Crystal, Symmetry, System, Theory, Result
Co2MgDy2, Immm, -, DFT (r2SCAN), volume 19.8 Å³ per atom
(110)-oriented CuAl2-type FeGe2 surface, -, sites: 1, "RPA, on RPBE's structures", adsorption energy of H in the RPA 0.06 eV
Hf6ON2, P-31m, -, r2SCAN+rVV10, density 13.58 g/cm³; energy above competing phases 34 meV/atom; cohesive energy 7.41 eV/atom; states at Fermi level 0.64 per eV per atom
Ni4CuLa5Sr5O20, P1, F_i, r2SCAN+U, binding energy of one added F atom 2.02 eV; volume that one added F atom takes up 7.5 Å³; change of the cell's net moment with one F atom added -1 μB